First-principles data

* bixbyite In2O3, (F_i + Ga_In) complex, charge 0, spin 1/2, on the In site with 6 O at a mean 2.18 Å, about C1 symmetry, nucleus: In with 1 F at 2.14 Å and 6 O at 2.15 to 2.27 Å, 2.24 Å from the atom with the most spin: DFT-HSE06 ¹¹⁵In nuclear quadrupole coupling constant -103 MHz, asymmetry parameter η 0.81, local spin population from Voronoi analysis -0.004 electrons, integrated s spin density inside the atomic PAW sphere -0.002 electrons, p-projected spin magnetization within the atom's PAW sphere -0.004 electrons, Nd↑ − Nd↓ in the atom's PAW sphere -0.001 electrons